DFT results

| Formula | Space group | Case | measured | Theory | Remark | Result |
|---|---|---|---|---|---|---|
| Au-Ag-Ni-In compound Au₂Ag₃NiIn₂ | #38 | at the lattice parameters of Au₂Cu₃NiIn₂ | - | r²SCAN+rVV10 | - | density of states within about 0.2 eV of the Fermi level 0.315 states/eV per atom |
| W-Co compound WCo₅ | #65 | at the lattice parameters of MnCo₅ | - | DFT-r2SCAN | - | density of states within about 0.2 eV of the Fermi level 0.799 states/eV per atom; spin polarisation near the Fermi level -57.14 %; largest spin moment on one atom 1.527 μB |
| Ga₄AlSb₃As₂ | #160 | - | - | WC | - | density of states within about 0.2 eV of the Fermi level 0.034 states/eV per atom |
| Pd-Cu-Au compound Pd₂Cu₃Au₃ | #10 | - | - | DFT-r2SCAN | - | density of states within about 0.2 eV of the Fermi level 0.406 states/eV per atom |
| Mn-Cu-Co-Al compound MnCuCoAl | #216 | - | - | LDA+SOC | - | density of states within about 0.2 eV of the Fermi level 0.769 states/eV per atom; largest spin moment on one atom 2.984 μB; largest orbital moment on one atom, in size 0.040 μB |
| Ca2Ti2As2OCl2 | I4/mmm | +1.5% biaxial strain in the (001) plane | - | DFT-PBEsol | - | density of states within about 0.2 eV of the Fermi level 0.523 states/eV per atom; largest spin moment on one atom 0.003 μB; energy relative to the unstrained cell 5.300 meV/atom; mean in-plane stress, positive in tension 3.010 GPa |
| PdHF₆ | #12 | - | - | vdW-DF | - | density of states within about 0.2 eV of the Fermi level 0.895 states/eV per atom |
| WNi8 | I4/mmm | - | - | mTASK | - | density of states within about 0.2 eV of the Fermi level 1.134 states/eV per atom |
| BaScIn2O6 | R-3 | - | - | DFT-PBEsol | - | density of states within about 0.2 eV of the Fermi level 1.024 states/eV per atom |
| Ti-Mo compound Ti₄Mo₃ | #8 | - | - | SOGGA | - | density of states within about 0.2 eV of the Fermi level 1.197 states/eV per atom |
| CaLaPd₂As₂ (calcium lanthanum palladium arsenide) | #164 | at the lattice parameters of BaLaPd₂As₂ | - | DFT-HSE06 | - | density of states within about 0.2 eV of the Fermi level 0.189 states/eV per atom |
| PdGe | P63/mmc | - | - | DFT-HSE06 | - | density of states within about 0.2 eV of the Fermi level 0.321 states/eV per atom; mean Fermi velocity 10.01 10⁵ m/s; shear modulus (Hill average) 24.70 GPa; Young's modulus (Hill average) 69.90 GPa; energy relative to the Pnma structure 106.7 meV/atom; Poisson's ratio (Hill average) 0.415 |
| Pd₂Ge (palladium germanide) | #129 | - | - | DFT-PBEsol | - | density of states within about 0.2 eV of the Fermi level 0.179 states/eV per atom |
| B2 AlCo | #221 | - | Young's modulus = 300 GPa (B2, 250 K) | DFT-r2SCAN | - | density of states within about 0.2 eV of the Fermi level 0.382 states/eV per atom; mean Fermi velocity 2.850 10⁵ m/s; shear modulus (Hill average) 132.4 GPa; Young's modulus (Hill average) 325.1 GPa; elastic constant C11 328.3 GPa; elastic constant C12 134.1 GPa |
| Mo-Co-Sn compound Mo₃Co₄Sn₂ | #164 | - | - | r²SCAN+rVV10 | - | density of states within about 0.2 eV of the Fermi level 0.569 states/eV per atom; spin polarisation near the Fermi level 26.56 %; largest spin moment on one atom 1.673 μB |
| V-Mo-Ni compound V₂MoNi | #123 | - | - | DFT-HSE06 | - | density of states within about 0.2 eV of the Fermi level 0.919 states/eV per atom; mean Fermi velocity 2.818 10⁵ m/s |
| Ru6PtNi2 | P-3m1 | at 6 GPa | - | HISS | - | density of states within about 0.2 eV of the Fermi level 0.778 states/eV per atom |
| Sc₃Hf₂N₄ (scandium hafnium nitride) | #166 | +1% uniaxial deformation along [0001] | - | DFT-PBEsol | - | density of states within about 0.2 eV of the Fermi level 0.320 states/eV per atom; energy relative to the unstrained cell 1.165 meV/atom; uniaxial stress, positive in tension 2.805 GPa |
| TiMo₂NiSi₄ (titanium molybdenum nickel silicide) | #6 | - | - | DFT-r2SCAN | doubtful: it relaxed to a cell whose proportions differ from the given one's by over 8% | density of states within about 0.2 eV of the Fermi level 0.374 states/eV per atom |
| Li₂BaCd₂Ge₂ (lithium barium cadmium germanide) | #166 | +2% [11̄00] uniaxial strain, lateral dimensions fixed | - | AM05 | - | density of states within about 0.2 eV of the Fermi level 0.248 states/eV per atom |
| Cr-Al compound Cr₅Al | #12 | - | - | DFT-HSE06 | - | density of states within about 0.2 eV of the Fermi level 0.393 states/eV per atom; shear modulus (Hill average) 143.5 GPa; Young's modulus (Hill average) 360.1 GPa; Poisson's ratio (Hill average) 0.255; longitudinal speed of sound in a polycrystal 7.981 km/s; transverse speed of sound in a polycrystal 4.577 km/s |
| ZrNbVN₃ (zirconium niobium vanadium nitride) | #44 | (001) plane strained biaxially by -0.8% | - | rSCAN | - | density of states within about 0.2 eV of the Fermi level 0.396 states/eV per atom; spin polarisation near the Fermi level 24.81 %; largest spin moment on one atom 1.811 μB |
| Heusler AlRu₂Ti | #225 | - | - | DFT (LDA) | - | density of states within about 0.2 eV of the Fermi level 0.920 states/eV per atom; mean Fermi velocity 3.375 10⁵ m/s |
| Ru7Rh2Ni | P3m1 | -4.5% biaxial strain in the (0001) plane | - | MS-B86bl | - | density of states within about 0.2 eV of the Fermi level 0.930 states/eV per atom |